DFT results

crystal	space group	case	theory	remark	result
Au2ZnAl2	Pmmn	(010) surface, 4.3 Å film	HISS+SOC	doubtful: it includes the strain energy of another functional's geometry	surface energy σ 1.0 J m⁻²
YCoAl5	P4/mmm	Cd substituting for Al (12-fold site), 1 in 20	TM	doubtful: the k-mesh, or the interpolation on it, may be too coarse	near-Fermi-level density of states (DOS, window half-width ≈ 0.4 eV) 0.304 states/eV per atom
Ti3Mo2Co	P4/mmm	-	MACE-MPA-0 (machine-learned potential)	-	mean atomic volume 15 Å^3/atom
Ti4Ru2NiPtBi4	I-4	-	LDA	doubtful: it includes the strain energy of another functional's geometry	E_form -0.3 eV atom⁻¹
ordered In0.25Al0.75N	Amm2	neutral aluminum-on-indium antisite defect, 32-atom cell	r2SCAN	-	calculated largest gap near EF 2.779 eV; calculated energy of the lowest unoccupied state relative to the highest occupied state 2.779 eV
BaMg6Ag2Au2	Amm2	-	PET-OMAD-S (machine-learned potential)	-	transverse acoustic velocity vT in polycrystalline form 1.873 km s⁻¹; Debye temperature from elastic constants 223.7 K
MgCdSSe	Cm	neutral cadmium interstitial, 36-atom cell	r²SCANh	-	calculated energy of the lowest unoccupied state relative to the highest occupied state 1.392 eV
Hf2Pt2AlSb	I-42d	-	r²SCAN+D3(BJ)	-	mh* (harmonic average over directions) 0.534 mₑ